{"compound": "non-crystalline In-Ga oxide of metal composition In:Ga = 1:2", "system": "O atom (bonded to 2 In and 1 Ga; 3.94 Å from the defect) at an O vacancy holding two H (charge 0; as two H on metals; the missing O was bonded to 3 Ga; nearest metals Ga at 1.9 Å, Ga at 2.3 Å, Ga at 2.4 Å, Ga at 2.9 Å and Ga at 3.0 Å)", "method": "r²SCAN", "remark": "not checked against measurements; a learned potential made the glass; with the core hole its sign may differ", "O 1s XPS binding energy shift (initial-state approximation) referenced to the mean of all O sites in the defect-free film [eV]": -0.41, "defect-induced initial-state shift in the O 1s binding energy of the same atom [eV]": -0.09}